Simulation summary

With HSE06 with spin-orbit coupling, we obtain for Li3LaBi2 (space group P-3m1) a HSE06 band gap including spin–orbit coupling of 0.00 eV, a signed inversion gap at the HSE06 level (positive if normal, negative if inverted) of 0.58 eV and a HSE06 topologically non-trivial gap of 0.00 eV.
Calculations on SrBi2Te4 (space group R-3m) with HSE06 with spin-orbit coupling yield a HSE06 band gap including spin–orbit coupling of 0.32 eV, a signed inversion gap at the HSE06 level (positive if normal, negative if inverted) of 0.32 eV and a HSE06 topologically non-trivial gap of 0.00 eV.
With HSE06 with spin-orbit coupling, we obtain for Bi4SnTe4 (space group P-3m1) a HSE06 band gap including spin–orbit coupling of 0.11 eV and a HSE06 topologically non-trivial gap of 0.00 eV.
Calculations on Sn2PoTe (space group P4/mmm) with HSE06 with spin-orbit coupling yield a HSE06 band gap including spin–orbit coupling of 0.00 eV, a signed inversion gap at the HSE06 level (positive if normal, negative if inverted) of -0.64 eV and a HSE06 topologically non-trivial gap of 0.00 eV.
With HSE06 with spin-orbit coupling, we obtain for BiTaMo2S6 (space group C2/m) a HSE06 band gap including spin–orbit coupling of 0.07 eV and a HSE06 topologically non-trivial gap of 0.07 eV.